Q: What does a collision-limit estimate on PBE0-D3(BJ) give for the gas-phase reaction Si(OMe)3(SH) → Si(OMe)3 + SH (remark: not checked against measurements)?
A: The upper-bound log10 k(p→∞) at 200 °C, with k in s⁻¹ is -25.9, the upper-bound log10 k(p→∞) at 300 °C, with k in s⁻¹ is -18.3 and the upper-bound log10 k(p→∞) at 400 °C, with k in s⁻¹ is -12.9.

Task: estimate the a collision-limit estimate on ωB97M(2)//PBE0-D3(BJ) result for the gas-phase reaction CoCl2(CO) → CoCl2 + CO (remark: not checked against measurements; a ground state's spin is unsure).
Answer: upper-bound log10 k(p→∞) at 200 °C, with k in s⁻¹ 11.4, upper-bound log10 k(p→∞) at 300 °C, with k in s⁻¹ 12.2 and upper-bound log10 k(p→∞) at 400 °C, with k in s⁻¹ 12.8

Task: estimate the a collision-limit estimate on PBE0-D3(BJ) result for the gas-phase reaction As(NiPr2)3 → As(NiPr2)2 + NiPr2 (remark: not checked against measurements).
Answer: upper-bound log10 k(p→∞) at 200 °C, with k in s⁻¹ 1.5, upper-bound log10 k(p→∞) at 300 °C, with k in s⁻¹ 5.1 and upper-bound log10 k(p→∞) at 400 °C, with k in s⁻¹ 7.5

Task: estimate the a collision-limit estimate on r²SCAN-D4//PBE0-D3(BJ) result for the gas-phase reaction Sc(OiPr)3 → Sc(OiPr)2 + OiPr (remark: not checked against measurements).
Answer: upper-bound log10 k(p→∞) at 200 °C, with k in s⁻¹ -31.9, upper-bound log10 k(p→∞) at 300 °C, with k in s⁻¹ -23.0 and upper-bound log10 k(p→∞) at 400 °C, with k in s⁻¹ -16.7

Q: What does a collision-limit estimate on ωB97M-V//PBE0-D3(BJ) give for the gas-phase reaction ZnCpCl → ZnCl + Cp (remark: not checked against measurements; unsure, as CCSD(T) disagrees)?
A: The upper-bound log10 k(p→∞) at 200 °C, with k in s⁻¹ is -11.9, the upper-bound log10 k(p→∞) at 300 °C, with k in s⁻¹ is -6.5 and the upper-bound log10 k(p→∞) at 400 °C, with k in s⁻¹ is -2.6.

Q: What does a collision-limit estimate on ωB97M-V//PBE0-D3(BJ) give for the gas-phase reaction SnH2 → SnH + H (remark: not checked against measurements; spin-orbit coupling is treated only roughly)?
A: The upper-bound log10 k(p→∞) at 200 °C, with k in s⁻¹ is -12.1, the upper-bound log10 k(p→∞) at 300 °C, with k in s⁻¹ is -7.2 and the upper-bound log10 k(p→∞) at 400 °C, with k in s⁻¹ is -3.8.

Q: What does a collision-limit estimate on ωB97M-V//PBE0-D3(BJ) give for the gas-phase reaction AsMe2(OMe) → AsMe2 + OMe (remark: not checked against measurements)?
A: The upper-bound log10 k(p→∞) at 200 °C, with k in s⁻¹ is -13.9, the upper-bound log10 k(p→∞) at 300 °C, with k in s⁻¹ is -8.3 and the upper-bound log10 k(p→∞) at 400 °C, with k in s⁻¹ is -4.3.

Q: What does a collision-limit estimate on CCSD(T)//PBE0-D3(BJ) give for the gas-phase reaction Hf(nPr)(OMe)3 → Hf(OMe)3 + nPr (remark: not checked against measurements)?
A: The upper-bound log10 k(p→∞) at 200 °C, with k in s⁻¹ is -11.9, the upper-bound log10 k(p→∞) at 300 °C, with k in s⁻¹ is -6.0 and the upper-bound log10 k(p→∞) at 400 °C, with k in s⁻¹ is -1.9.

Task: estimate the a collision-limit estimate on r²SCAN-D4//PBE0-D3(BJ) result for the gas-phase reaction TaF4(SH) → TaF4 + SH (remark: not checked against measurements).
Answer: upper-bound log10 k(p→∞) at 200 °C, with k in s⁻¹ -18.9, upper-bound log10 k(p→∞) at 300 °C, with k in s⁻¹ -12.5 and upper-bound log10 k(p→∞) at 400 °C, with k in s⁻¹ -8.0

Q: What does a collision-limit estimate on ωB97M-V//PBE0-D3(BJ) give for the gas-phase reaction SF → S + F (remark: not checked against measurements)?
A: The upper-bound log10 k(p→∞) at 200 °C, with k in s⁻¹ is -24.5, the upper-bound log10 k(p→∞) at 300 °C, with k in s⁻¹ is -17.6 and the upper-bound log10 k(p→∞) at 400 °C, with k in s⁻¹ is -12.7.

Q: What does a collision-limit estimate on ωB97M(2)//PBE0-D3(BJ) give for the gas-phase reaction GaHBr2 → GaBr2 + H (remark: not checked against measurements)?
A: The upper-bound log10 k(p→∞) at 200 °C, with k in s⁻¹ is -18.4, the upper-bound log10 k(p→∞) at 300 °C, with k in s⁻¹ is -12.3 and the upper-bound log10 k(p→∞) at 400 °C, with k in s⁻¹ is -8.0.

Task: estimate the a collision-limit estimate on r²SCAN-D4//PBE0-D3(BJ) result for the gas-phase reaction Fe(dmap)3 → Fe(dmap)2 + dmap (dmap: 1-dimethylamino-2-propoxo) (remark: not checked against measurements; a ground state's spin is unsure).
Answer: upper-bound log10 k(p→∞) at 200 °C, with k in s⁻¹ -7.8, upper-bound log10 k(p→∞) at 300 °C, with k in s⁻¹ -2.7 and upper-bound log10 k(p→∞) at 400 °C, with k in s⁻¹ 0.9